Simulation summary

- hydrolysis of the Si-Si bond in SiH2(SiH3)-SiH3 (a cluster model of silicon) in aqueous solution, 4 additional explicit water molecules, pure water, direct pathway without an adduct: PBE0-D3(BJ)/SMD//B3LYP-D4 (remark: this method missed its lab check; the change with temperature is unreliable) log10 of the per-bond transition state theory rate in s⁻¹ at 80 °C in pure H2O -6.7, log10 of the per-bond transition state theory rate in s⁻¹ at 160 °C in pure H2O -4.7
- oxalic acid cleavage of the Ga-N bond in Ga(OH)2(H2O)-NHGa(OH)2(H2O), a cluster model of GaN, in aqueous solution, plus 3 explicit H2O, etchant conc. 1 M, route beginning with attachment of the incoming group to the metal: PBE0-D3(BJ)/SMD//B3LYP-D4 (remark: this method missed its lab check; rough, as its top isn't a saddle; the metal has fewer neighbors than in many solids, so may react far more easily than its film; the metal may hold too few waters; ωB97M-V's barriers on metals are below measured ones; forms with a further bridge, which can be much lower, were left out) log10 of the pseudo-first-order Eyring rate constant per bond in s⁻¹ at 25 °C and 1 mol/L etchant -0.6
- hydrolytic cleavage of the Si-C linkage of SiF3-CH2NH2 by H3O⁺(aq) (cluster model, low-k film as deposited or plasma-treated), associative pathway, 3 additional explicit waters, etchant concentration 1 mol/L: PBE0-D3(BJ)/SMD//B3LYP-D4 (remark: this method missed its lab check; the change with temperature is unreliable) log10 of the pseudo-first-order Eyring rate constant per bond in s⁻¹ at 80 °C and 1 mol/L etchant -5.8, log10 of the pseudo-first-order Eyring rate constant per bond in s⁻¹ at 160 °C and 1 mol/L etchant -2.4
- wet-etch cleavage of the Si-O bond of Si(C6H5)(OH)2-OSiH3 by HF2⁻ in water (cluster stand-in for a low-k film or silane monolayer), associative pathway, 3 additional explicit waters, etchant concentration 1 mol/L: r2SCAN-D4/SMD//B3LYP-D4 (remark: this method missed its lab check; the change with temperature is unreliable) log10 of the pseudo-first-order Eyring rate constant per bond in s⁻¹ at 80 °C and 1 mol/L etchant 5.4
- H3PO4-induced splitting of Hf(OH)2F-OHf(OH)3 (HfO2 model cluster) at its Hf–O bond under aqueous conditions, plus 3 explicit H2O, etchant conc. 1 M, route beginning with attachment of the incoming group to the metal: PBE0-D3(BJ)/SMD//B3LYP-D4 (remark: this method missed its lab check; the change with temperature is unreliable; the metal has fewer neighbors than in many solids, so may react far more easily than its film; the metal may hold too few waters; ωB97M-V's barriers on metals are below measured ones; forms with a further bridge, which can be much lower, were left out) log10 of the pseudo-first-order Eyring rate constant per bond in s⁻¹ at 80 °C and 1 mol/L etchant 6.0, log10 of the pseudo-first-order Eyring rate constant per bond in s⁻¹ at 160 °C and 1 mol/L etchant 6.9
- aqueous HCl etching of the Hf–O bond of Hf(OH)3-OAl(OH)2(H2O) (cluster model of doped/mixed HfO2), 1 M pre-complexed etchant, +3 explicit H2O, direct reaction, no adduct formed: ωB97M-V/C-PCM//B3LYP-D4 (remark: this method missed its lab check; the change with temperature is unreliable; the metal has fewer neighbors than in many solids, so may react far more easily than its film; the metal may hold too few waters; ωB97M-V's barriers on metals are below measured ones; forms with a further bridge, which can be much lower, were left out) log10(k_Eyring/s⁻¹) per bond at 80 °C with 1 mol/L pre-associated etchant 5.6
- the aqueous cleavage of the Ti-O bond of Ti(OH)3-OSi(OH)3 (a cluster model of a silicate of Ti) by H2O2 (keeping its O-O bond), 3 further explicit waters, etchant at 1 mol/L, a path on which the metal first binds the new group: r2SCAN-D4/SMD//B3LYP-D4 (remark: this method missed its lab check; the metal has fewer neighbors than in many solids, so may react far more easily than its film; the metal may hold too few waters; ωB97M-V's barriers on metals are below measured ones; forms with a further bridge, which can be much lower, were left out) log10 of the pseudo-first-order Eyring rate constant per bond in s⁻¹ at 25 °C and 1 mol/L etchant 6.2
- aqueous cleavage of the Zn-O bond of Zn(OH)(H2O)2-OZn(OH)(H2O)2 (a cluster model of an oxide of In, Ga, Zn or Sn, such as IGZO or ITO) by NH2OH (by its O), plus 3 explicit H2O, etchant conc. 1 M, route beginning with attachment of the incoming group to the metal: PBE0-D3(BJ)/SMD//B3LYP-D4 (remark: this method missed its lab check; the change with temperature is unreliable; the metal has fewer neighbors than in many solids, so may react far more easily than its film; the metal may hold too few waters; ωB97M-V's barriers on metals are below measured ones; forms with a further bridge, which can be much lower, were left out) log10 of the pseudo-first-order Eyring rate constant per bond in s⁻¹ at 80 °C and 1 mol/L etchant 8.0
- hydrolysis of the Si–C bond of SiF3-CH3 (a low-k organosilicate cluster model) in aqueous solution, associative path, 1 extra explicit water, pure water: DLPNO-CCSD(T)/CBS//B3LYP-D4 plus ωB97M-V/SMD solvation (remark: this method missed its lab check; the change with temperature is unreliable) log10 of the per-bond transition state theory rate in s⁻¹ at 80 °C in pure H2O -14.8, log10 of the per-bond transition state theory rate in s⁻¹ at 160 °C in pure H2O -11.2
- the aqueous oxidation of the Si-Si bond of SiH(OH)-Si on an edge of a ten-atom cage cut from silicon and capped with H, as on a (100) face (a cluster model of silicon) by H2O2 with F⁻, 3 further explicit waters, etchant at 1 mol/L, its parts already together, multistep oxidation: ωB97M-V/C-PCM//B3LYP-D4 (remark: this method missed its lab check; the change with temperature is unreliable) log10(k_Eyring/s⁻¹) per bond at 80 °C with 1 mol/L pre-associated etchant 2.5
- the aqueous oxidation of the Si-H bond of Si-H on the dimer of a nine-atom cage cut from Si(100) and capped with H (a cluster model of silicon) by peracetic acid with HF, 3 further explicit waters, etchant at 1 mol/L, its parts already together, one-step oxidation: r2SCAN-D4/SMD//B3LYP-D4 (remark: this method missed its lab check; the change with temperature is unreliable; another saddle is lower in this method) log10(k_Eyring/s⁻¹) per bond at 80 °C with 1 mol/L pre-associated etchant -0.8
- the aqueous cleavage of the Ge-O bond of Ge(GeH3)3-OH (a cluster model of germanium) by H3PO4, 3 further explicit waters, etchant at 1 mol/L, associative path: r2SCAN-D4/SMD//B3LYP-D4 (remark: this method missed its lab check; rough, as its top isn't a saddle) log10 of the pseudo-first-order Eyring rate constant per bond in s⁻¹ at 25 °C and 1 mol/L etchant 3.7
- HF-mediated Si-H bond rupture of SiF3-H with H3O⁺, in water, associative reaction path, 1 M etchant as a preformed complex, 3 added explicit waters: DLPNO-CCSD(T)/CBS//B3LYP-D4 plus ωB97M-V/SMD solvation (remark: this method missed its lab check; the change with temperature is unreliable) log10(k_Eyring/s⁻¹) per bond at 80 °C with 1 mol/L pre-associated etchant -0.7
- aqueous H2O2 oxidation, with HCl participating, of the Ge–Si bond in a cluster mimicking SiGe (Ge(OH)3-SiH3), 3 extra waters included explicitly, relative to the preassociated etchant at 1 M, multistep oxidation path: PBE0-D3(BJ)/SMD//B3LYP-D4 (remark: this method missed its lab check; the change with temperature is unreliable; ωB97M-V's barriers for Ge and SiGe are far above those from measured etch rates) log10(k_Eyring/s⁻¹) per bond at 80 °C with 1 mol/L pre-associated etchant 1.8
- aqueous-phase OH⁻ + Ge(OGeH3)(GeH3)2-GeH3 step cleaving the Ge-Ge bond (cluster representation of germanium with native oxide), direct mechanism with no adduct intermediate, 3 additional explicit waters, etchant concentration 1 mol/L: r2SCAN-D4/SMD//B3LYP-D4 (remark: this method missed its lab check; the change with temperature is unreliable; ωB97M-V's barriers for Ge and SiGe are far above those from measured etch rates) log10 of the pseudo-first-order Eyring rate constant per bond in s⁻¹ at 80 °C and 1 mol/L etchant -0.2